Task: estimate the r2SCAN meta-GGA result for K on Al's site in wurtzite AlN (P63mc) (charge -2).
Answer: on-site IFC of K (softest axis) 11.5 eV/Å², intermediate principal value of the onsite force-constant tensor Φii of the potassium atom 11.5 eV/Å² and largest eigenvalue of the on-site force-constant matrix of K 12.1 eV/Å²